Simulation summary

* amorphous InGaZnO4, Ga atom (neighbours O at 1.82, 1.87 and 1.91 Å; H at 1.57 Å; nearest metal In at 2.91 Å; 1.57 Å from the defect) at interstitial H (charge -1; as H on metal; nearest metals Ga at 1.6 Å, In at 2.1 Å, In at 2.7 Å, Zn at 3.3 Å and In at 3.4 Å): HSE06 on r2SCAN geometries (remark: such values missed their lab check; a learned potential made the glass; usually not the lowest form at this charge) NQCC C_Q for Ga-71 22.5 MHz, asymmetry parameter of the nuclear quadrupole interaction 0.56